At the RPBE//rev-vdW-DF2 level, single Cl atom on CoAl(110) (Al/Co termination) with 3.3 preadsorbed CH₃CH(CH₂)CH₃ per nm² (0.91 nm² cell) (remark: the same calculation in rev-vdW-DF2 missed its lab check on clean surfaces) shows an adsorption energy (negative if bound) of -3.27 eV and a change in adsorption energy from the clean surface (positive if weaker) of -0.03 eV. According to optB88-vdW//rev-vdW-DF2, AlClI₂ on the Al-terminated (101̄1) surface of Ni₂Al₃ (remark: the same calculation in rev-vdW-DF2 missed its lab check) has an adsorption energy (negative if bound) of -2.94 eV and a formation energy (against Al(s), HCl(g), HI(g) and H2(g)) of -5.99 eV. At the r2SCAN+rVV10//rev-vdW-DF2 level, Co(iPr-amd)2 adsorbed on Si-terminated CoSi2(111) precovered with 0.7 iPr-amd per nm² (1.49 nm² cell, iPr-amd: N,N'-diisopropylacetamidinate) (remark: the same calculation in rev-vdW-DF2 missed its lab check on clean surfaces; may be bound too weakly, as this method favours another spin) shows an adsorption energy (negative if bound) of -1.59 eV. According to rev-vdW-DF2, SiCl2 adsorbed on Ni-terminated δ-Ni2Si(100) (axes b < a < c) precovered with 5.7 SiCl per nm² (1.05 nm² cell) (remark: this method missed its lab check on clean surfaces; the layer rearranges into a higher form than its reference, and a lower one may exist) has an adsorption energy (negative if bound) of -2.23 eV and a change in adsorption energy from the clean surface (positive if weaker) of 0.47 eV. At the r2SCAN+rVV10 level, Ta(NMe2)5 adsorbed on fluorinated rutile TiO2(110), with 5.2 terminal F and 5.2 bridging F per nm² (coverage 0.87 per nm², intact) (remark: not checked against measurements; the gap nearly closes, so it's sensitive to the cell and method; depends on the slab's thickness; the surface is metastable, as it has a lower form; at best metastable, as a reacted form is lower in r2SCAN+rVV10) shows an adsorption energy (negative if bound) of -1.68 eV. According to RPBE//rev-vdW-DF2, CH3 adsorbed on Al/Ni-terminated NiAl(110) precovered with 1.2 iPr-dad per nm² (1.64 nm² cell, iPr-dad: 1,4-diisopropyl-1,4-diazabutadiene) (remark: the same calculation in rev-vdW-DF2 missed its lab check on clean surfaces) has an adsorption energy (negative if bound) of -1.00 eV. According to r2SCAN+rVV10//rev-vdW-DF2, CH3CH2I adsorbed on Mo(110) precovered with 1.7 PhEt per nm² (1.75 nm² cell, PhEt: ethylbenzene) (remark: the same calculation in rev-vdW-DF2 missed its lab check on clean surfaces; the search may have missed a lower arrangement of the layer) has an adsorption energy (negative if bound) of -1.39 eV. At the optB88-vdW//rev-vdW-DF2 level, SiH₂I₂ adsorbed on Si-terminated MnP-type RhSi(011) (axes b < a < c) precovered with 12.6 Si per nm² (1.58 nm² cell) (remark: the same calculation in rev-vdW-DF2 missed its lab check on clean surfaces; the search may have missed a lower arrangement of the layer) shows an adsorption energy (negative if bound) of -0.75 eV. According to r2SCAN+rVV10//rev-vdW-DF2, AlCl3 adsorbed on Al/Rh-terminated RhAl(110) precovered with 3.0 CH2CHCH2 per nm² (1.01 nm² cell) (remark: the same calculation in rev-vdW-DF2 missed its lab check on clean surfaces) has an adsorption energy (negative if bound) of -2.56 eV. According to r2SCAN+rVV10//rev-vdW-DF2, SiH2I2 adsorbed on Si-terminated NiSi2(111) precovered with 15.6 Si per nm² (1.15 nm² cell) (remark: the same calculation in rev-vdW-DF2 missed its lab check on clean surfaces) has an adsorption energy (negative if bound) of -0.50 eV and a change in adsorption energy from the clean surface (positive if weaker) of 0.04 eV. At the RPBE//rev-vdW-DF2 level, Ir(Me-amd)(CO)2 adsorbed on Ir(111) precovered with 6.2 CN per nm² (1.61 nm² cell, Me-amd: N,N'-dimethylacetamidinate) (remark: the same calculation in rev-vdW-DF2 missed its lab check on clean surfaces; the layer rearranges into a higher form than its reference, and a lower one may exist; the search may have missed a lower arrangement of the layer) shows an adsorption energy (negative if bound) of -3.01 eV. At the ωB97M-V//r2SCAN+rVV10 level, SiH₂I₂/hexagonal La₂O₃(0001) (clean) (coverage 0.83 per nm², intact) (remark: not checked against measurements; at best metastable, as a reacted form is lower in r2SCAN+rVV10) shows an adsorption energy (negative if bound) of -1.44 eV. According to rev-vdW-DF2, SiH2I2 adsorbed on Ru/Si-terminated CsCl-type RuSi(110) precovered with 12.3 F per nm² (0.97 nm² cell) (remark: this method missed its lab check on clean surfaces; the surface itself rearranges; the layer rearranges into a lower form than its reference; an adsorbed state may be short-lived; it may split as it lands; the layer has a lower arrangement that the search missed; may include a further rebuilding of the surface) has an adsorption energy (negative if bound) of -0.65 eV. According to optB88-vdW//rev-vdW-DF2, the I adatom on Br-precovered, Si-terminated Mo₃Si(110) (7.4 Br/nm²) (1.35 nm² cell) (remark: the same calculation in rev-vdW-DF2 missed its lab check on clean surfaces; the layer rearranges into a higher form than its reference, and a lower one may exist) has an adsorption energy (negative if bound) of -1.37 eV and a change in adsorption energy from the clean surface (positive if weaker) of 1.17 eV. According to rev-vdW-DF2, HCOOH adsorbed on a Ru(0001) slab already carrying 3.1 Me-amd per nm² (1.59 nm² cell, Me-amd: N,N'-dimethylacetamidinate) (remark: this method missed its lab check on clean surfaces) has an adsorption energy (negative if bound) of -0.46 eV. At the rev-vdW-DF2//r2SCAN+rVV10 level, GeH4 adsorbed on bare GaN(10-10) (coverage 1.01 per nm², intact) (remark: not checked against measurements; at best metastable, as a reacted form is lower in r2SCAN+rVV10) shows an adsorption energy (negative if bound) of -0.43 eV. At the r2SCAN+rVV10//rev-vdW-DF2 level, the SiH₃OCH(CH₃)₂ adsorbate on the Si/Ti-terminated Ti₅Si₃(0001) facet (remark: the same calculation in rev-vdW-DF2 missed its lab check; run without spin, with rev-vdW-DF2's change with spin added; the program warned about an electronic state) shows an adsorption energy (negative if bound) of -3.16 eV and a formation energy (against CH4(g), H2O(g), SiH4(g) and H2(g)) of -1.50 eV. At the r2SCAN+rVV10//rev-vdW-DF2 level, Al(CH3CH(CH2)CH3)Cl2 adsorbed on Al/Cu-terminated η2-CuAl(001) (axes b < c < a) (remark: the same calculation in rev-vdW-DF2 missed its lab check) shows an adsorption energy (negative if bound) of -2.40 eV and a formation energy (against Al(s), CH4(g), HCl(g) and H2(g)) of -1.76 eV. According to rev-vdW-DF2, atomic Cl on RuAl(100), Al termination, precovered by 5.6 Cl per nm² (1.07 nm² cell) (remark: this method missed its lab check on clean surfaces; the search may have missed a lower arrangement of the layer) has an adsorption energy (negative if bound) of -3.72 eV and a change in adsorption energy from the clean surface (positive if weaker) of 0.49 eV. At the r2SCAN+rVV10//rev-vdW-DF2 level, Si2H6 adsorbed on Si-terminated HfSi(210) (axes b < c < a) (remark: the same calculation in rev-vdW-DF2 missed its lab check; an adsorbate has partly split) shows an adsorption energy (negative if bound) of -2.17 eV and a formation energy (against SiH4(g) and H2(g)) of -2.05 eV. According to ωB97M-V//r2SCAN+rVV10, SiH3(NMe2) adsorbed on bare 4H-SiC(11-20) (coverage 0.93 per nm², intact) (remark: the same calculation in r2SCAN+rVV10 missed its lab check; at best metastable, as a reacted form is lower in r2SCAN+rVV10) has an adsorption energy (negative if bound) of -1.89 eV. According to RPBE-D3//r2SCAN+rVV10, Ta(NtBu)(NEt2)3 adsorbed on bare rutile SnO2(110) (coverage 0.58 per nm², intact) (remark: not checked against measurements; the gap nearly closes, so it's sensitive to the cell and method; depends on the slab's thickness) has an adsorption energy (negative if bound) of -2.49 eV. According to ωB97M-V//r2SCAN+rVV10, the OH/β-Si₃N₄(101̄0) adsorption system with site densities of 4.5 per nm² for NH₂ and 4.5 per nm² for NH (coverage 0.76 per nm², intact) (remark: not checked against measurements; at best metastable, as a reacted form is lower in r2SCAN+rVV10; a bond of the surface opens) has an adsorption energy (negative if bound) of -0.84 eV. At the optB88-vdW//rev-vdW-DF2 level, O-precovered Rh(211) (7.5 O per nm²) with adsorbed RhCl(CO)₂ (1.07 nm² cell) (remark: the same calculation in rev-vdW-DF2 missed its lab check on clean surfaces; the layer rearranges into a higher form than its reference, and a lower one may exist) shows an adsorption energy (negative if bound) of -2.74 eV. At the r2SCAN+rVV10 level, In(CH3)3 adsorbed on the clean ZrN(100) surface (coverage 0.73 per nm², intact) (remark: this method missed its lab check; at best metastable, as a reacted form is lower in r2SCAN+rVV10) shows an adsorption energy (negative if bound) of -1.89 eV. At the RPBE-D3//r2SCAN+rVV10 level, SiH₃(NiPr₂) on a Si₀.₅Ge₀.₅(100) slab with Si-bound OH and Ge-bound H on each dimer, on alternating sides of the row (coverage 0.82 per nm², intact) (remark: not checked against measurements; one random arrangement of the alloy) shows an adsorption energy (negative if bound) of -0.62 eV. At the RPBE-D3//r2SCAN+rVV10 level, pyridine adsorbed on bare diamond(100), with symmetric dimers (2×1) (coverage 0.99 per nm², intact) (remark: the same calculation in r2SCAN+rVV10 missed its lab check) shows an adsorption energy (negative if bound) of -5.30 eV. According to HSE06-D3//r2SCAN+rVV10, Ru(EtCp)2 adsorbed on hydroxylated wurtzite ZnO(0001), with 5.6 bridging OH per nm² (coverage 0.92 per nm², intact) (remark: not checked against measurements; the slab has an unscreened polarization field) has an adsorption energy (negative if bound) of -1.17 eV. According to RPBE-D3//r2SCAN+rVV10, BCl₃ adsorbed on H-terminated Ge(110), with one H on each top Ge atom (coverage 0.74 per nm², intact) (remark: not checked against measurements) has an adsorption energy (negative if bound) of -0.29 eV. According to vdW-DF2, MeOH adsorbed on Pt(111), with a quarter layer of O in fcc hollows (2×2) (coverage 0.94 per nm², intact) (remark: not checked against measurements) has an adsorption energy (negative if bound) of -0.52 eV. At the RPBE//rev-vdW-DF2 level, PtCl₂(CO)₂ on the Si-terminated PtSi(011) surface (axes b < a < c) with a precoverage of 17.7 Pt per nm² (1.58 nm² cell) (remark: the same calculation in rev-vdW-DF2 missed its lab check on clean surfaces; the surface itself rearranges; an adsorbed state may be short-lived) shows an adsorption energy (negative if bound) of -1.17 eV. According to r2SCAN+rVV10, the MoF₆/monoclinic HfO₂(001) adsorption system, bare surface (coverage 0.95 per nm², intact) (remark: not checked against measurements; partly dissociated, with a bond stretched by over 18%; the surface is metastable, as it has a lower form; at best metastable, as a reacted form is lower in r2SCAN+rVV10; a bond of the surface opens) has an adsorption energy (negative if bound) of -3.10 eV.